Simulation summary

According to DFT-r2SCAN, Sc4HfCu intermetallic in P4/mmm has a ρλ product along [001] of 27.68 10⁻¹⁶ Ω m². At the DFT-r2SCAN level, Sc3NiAu2 intermetallic in P4/mmm shows a ρλ product along [001] of 12.36 10⁻¹⁶ Ω m². According to DFT-PBEsol, hafnium indium selenide (HfInSe) in P4/nmm has a ρλ product along [001] of 48.81 10⁻¹⁶ Ω m². At the DFT-r2SCAN level, Ru2PtIn intermetallic in I4/mmm shows a ρλ product along [001] of 11.71 10⁻¹⁶ Ω m². According to DFT-r2SCAN, BaY2S3 in P-3m1 (remark: doubtful) has a ρλ product along [001] of 25.64 10⁻¹⁶ Ω m². At the DFT-PBEsol level, Hf2PdAg3 in P4mm shows a ρλ product along [001] of 72.28 10⁻¹⁶ Ω m². According to DFT-r2SCAN, barium aluminum hydride (BaAl2H2) in P-3m1 (using the BaGa2H2 cell parameters) has a ρλ product along [001] of 130.7 10⁻¹⁶ Ω m². According to DFT-r2SCAN, InGe2Te3 in P-3m1 (on the lattice of InSn2Te3) has a ρλ product along [001] of 20.70 10⁻¹⁶ Ω m². According to DFT-PBEsol, CaPd2Zn2 intermetallic in I4/mmm has a ρλ product along [001] of 17.42 10⁻¹⁶ Ω m². According to DFT-r2SCAN, cadmium boride (Cd2B) in P-3m1 has a ρλ product along [001] of 11.89 10⁻¹⁶ Ω m². At the DFT-PBEsol level, gold antimonide (Au2Sb) in P63/mmc shows a ρλ product along [001] of 14.00 10⁻¹⁶ Ω m². According to DFT-r2SCAN, Ca2CuAl3 intermetallic in R-3m has a ρλ product along [001] of 16.10 10⁻¹⁶ Ω m².